{"compound": "BCr5Si3", "space_group": "P6_3/mcm", "method": "DFT-PBEsol", "electronic DOS in a window of about ±0.4 eV centered on the Fermi energy [states/eV per atom]": 0.992, "spin polarization P close to the Fermi level [%]": -1.80, "largest local magnetic moment (spin contribution) [μB]": 0.358}
{"compound": "ordered ZrIn0.5Al0.5", "space_group": "I-4m2", "system": "Cd atom occupying an In lattice site, with 20% cadmium", "method": "DFT (r2SCAN)", "electronic DOS in a window of about ±0.4 eV centered on the Fermi energy [states/eV per atom]": 0.641}
{"compound": "double hexagonal close-packed FeH(11-20) slab", "system": "5.2 Å thick", "method": "HISS", "E_vac − EF [eV]": 3.4}
{"compound": "CaGa2La2Ni4", "space_group": "C2/m", "method": "DFT (r2SCAN)", "unit-cell edge length a [angstrom]": 10.28, "b-axis length [angstrom]": 4.168, "length of lattice vector c [angstrom]": 8.204}
{"compound": "MgN2Sn", "system": "film with its surfaces parallel to the (100) planes, film thickness ca. 9 Å, Miller–Bravais indices {10-10} in the hexagonal parent, Ge substitution at the outermost Sn positions", "method": "DFT (r2SCAN)", "IP [eV]": 5.1}
{"compound": "Al4CoNiRu2(100) slab", "space_group": "I4/mmm", "system": "6.2 Å thick", "method": "hybrid DFT (HSE06)", "remark": "doubtful: it includes the strain energy of another functional's geometry", "specific surface energy [J/m²]": 2.3}
{"compound": "ordered AlP0.625Sb0.375", "space_group": "Amm2", "system": "neutral Sb vacancy (site 1 of 2), supercell size: 32 atoms, reference: pure elements", "method": "PET-OMat-S (machine-learned potential)", "formation enthalpy [eV]": 2.6}
{"compound": "Al5Co6Ta(010) slab", "space_group": "Cmmm", "system": "6.1 Å thick", "method": "DFT (r2SCAN)", "remark": "doubtful", "specific surface energy [J/m²]": 2.1}
{"compound": "Fe5Ir4", "space_group": "I4/mmm", "method": "DFT (r2SCAN)", "remark": "not the ground state", "bulk modulus [GPa]": 227}
{"compound": "Au4In3Sb3", "space_group": "P3m1", "system": "Cd atom occupying an Au lattice site (site 3 of 4), with 8.33% cadmium", "method": "DFT (r2SCAN)", "unit-cell edge length a [angstrom]": 4.601, "length of lattice vector c [angstrom]": 13.35, "average distance from the dopant site to its 8 nearest neighbors [angstrom]": 2.966, "change in average atomic volume [%]": 1.143}
{"compound": "AlSc2Y(110) slab", "space_group": "P4mm", "system": "11.7 Å thick", "method": "DFT (LDA)", "E_vac − EF [eV]": 2.8}
{"compound": "ordered In0.5Al0.5Se", "space_group": "Pnma", "method": "LAK", "remark": "doubtful: it includes the strain energy of another functional's geometry", "heat of formation [eV per atom]": -0.7}
{"compound": "ordered Mg0.25Cd0.75Te", "space_group": "P-43m", "system": "Ga atom occupying a Cd lattice site, substituted fraction x = 1/12", "method": "DFT-PBEsol", "remark": "doubtful", "total spin moment per cell [μB]": 0.500, "largest local magnetic moment (spin contribution) [μB]": 0.113}
{"compound": "AsFeTe(010) slab", "space_group": "P2_1/c", "system": "9.1 Å thick", "method": "N12-SX", "IP [eV]": 5.3}
{"compound": "Ba4Ga2O", "space_group": "P2_1/m", "method": "DFT (LDA)", "electronic DOS in a window of about ±0.4 eV centered on the Fermi energy [states/eV per atom]": 0.736}
{"compound": "BaKSb", "space_group": "P31m", "system": "neutral K vacancy, calculated in a cell of 27 atoms", "method": "DD-r2SCANH", "remark": "doubtful", "total spin moment per cell [μB]": 1}